First-principles data

We ran DFT-PBE on a sheet of MoS2 (+4.5% biaxial strain in its plane) and found that its valence band maximum below the vacuum level is 5.67 eV.
When a free-standing 2D crystal of BiPSeTe2 is calculated with DFT (LDA) (remark: doubtful), the valence band maximum below the vacuum level is 5.28 eV.
We ran DFT-HSE06 on a free-standing 2D crystal of tungsten diselenide and found that its valence band maximum below the vacuum level is 5.47 eV.
When a free-standing 2D crystal of tin selenide is calculated with DFT-PBEsol, the valence band maximum below the vacuum level is 4.21 eV.
We ran DFT-HSE06 on a free-standing 2D crystal of Ga2SeS (remark: doubtful) and found that its valence band maximum below the vacuum level is 6.01 eV.
When a free-standing 2D crystal of Ga4Se3S is calculated with DFT-PBE (remark: doubtful), the valence band maximum below the vacuum level is 5.94 eV.
When a free-standing 2D crystal of GST124 is calculated with HSEsol (remark: doubtful), the valence band maximum below the vacuum level is 4.91 eV.
We ran DFT-PBEsol on a free-standing 2D crystal of SnGeSe2 (remark: doubtful) and found that its valence band maximum below the vacuum level is 4.81 eV.
When a free-standing 2D crystal of GeSnSe4 (on the lattice of ZrSnSe4) is calculated with DFT (LDA), the valence band maximum below the vacuum level is 6.05 eV.
When a free-standing 2D crystal of InGaSeTe (-1.2% biaxial strain in its plane) is calculated with DFT-PBEsol (remark: doubtful), the valence band maximum below the vacuum level is 4.72 eV.
We ran DFT-HSE06 on a free-standing 2D crystal of SnCdSSe (+0.8% biaxial strain in its plane) (remark: doubtful) and found that its valence band maximum below the vacuum level is 4.55 eV.
We ran DFT-PBE on a sheet of Pb2SSe (remark: doubtful) and found that its valence band maximum below the vacuum level is 4.42 eV.